LaNiPO (P4/nmm)
functional: r2SCAN meta-GGA
magnitude of the O quadrupole coupling constant: 0.740 MHz
max. NQR freq. (O): 0.222 MHz